Calculations on Ti3CN2 [Immm] with PBEsol yield a formation energy per atom of -1.66 eV per atom.

With PBE+D3(BJ), we obtain for the (100) facet of silver copper indium sulfide AgCuIn2S4 [I-4] (5.6-Å-thick slab) an electron affinity of 4.12 eV.

Calculations on an alpha-cristobalite germania(001) slab (7.3-Å-thick slab) with PBE yield an ionization potential (IP) of 8.07 eV.

Calculations on a EuGe2-type calcium disilicide(11-20) slab (9.7-Å-thick slab) with PBE yield a DOS within ~0.2 eV of E_F of 0.263 states/eV per atom.

Calculations on the (100) surface of Bi2O2Se [I4/mmm] (3.9 Å film) with PBE yield an E_surf of 0.30 J m⁻².

With MACE-MPA-0 (machine-learned potential), we obtain for MnFe2Ni9 [P-3m1] a formation energy per atom of -0.10 eV per atom.

Calculations on rocksalt nickel hydride with revPBE (remark: doubtful) yield a DOS within ~0.2 eV of E_F of 0.454 states/eV per atom.

With revPBE, we obtain for the (110) surface of CdO [Fm-3m] (10.0 Å film) a work function Φ of 4.70 eV.

Experiment gives SiO2 (phase not stated) an electron affinity of 0.9 eV. Calculations on an α-quartz silica(10-10) slab (10.0-Å-thick slab) with PBE yield an electron affinity of 3.95 eV.

With PBE, we obtain for Ti2W2C3Si [P-3m1] a DOS within ~0.4 eV of E_F of 0.396 states/eV per atom.

With LDA, we obtain for the (010) surface of Ge5SSe2Te2 [Cm] (8.0 Å film) a calculated direct band gap of 0.704 eV.

With MACE-MPA-0 (machine-learned potential), we obtain for Mg substituting for Bi (site 2 of 3) in a sheet of Bi3SbTe6 (1 in 6) a substitution energy E_sub of -0.72 eV.